Simulation summary

HSE run on α-Al2O3 in R-3c, C on Al's site next to N on O's site finished: binding energy of the complex for EF at midgap (energy released on pairing) = 2.96 eV, binding energy of the complex for neutral defects (energy released on pairing) = 4.78 eV
PBE0 run on α-quartz SiO2, B–N complex (B_Si–N_O) (remark: B_Si–N_O(+2) has rearranged away from the named sites; the host may rearrange around B_Si–N_O(+2)) finished: binding energy of the complex for (B_Si-N_O)⁺² formed from B_Si⁺¹ + N_O⁺¹ (energy released on pairing) = 2.77 eV